{"compound": "SrAgSbSe₃", "space_group": "#11", "method": "r2SCAN+rVV10", "average QTAIM atomic volume of Ag [Å^3]": 19.4, "average QTAIM atomic volume of Sr [Å^3]": 19.6, "average QTAIM atomic volume of Sb [Å^3]": 21.5, "average QTAIM atomic volume of Se [Å^3]": 32.1}
{"compound": "Rh₆Ga₅Sn", "space_group": "#65", "method": "r2SCAN meta-GGA", "average QTAIM atomic volume of Rh [Å^3]": 16.5, "average QTAIM atomic volume of Ga [Å^3]": 11.2, "average QTAIM atomic volume of Sn [Å^3]": 14.5}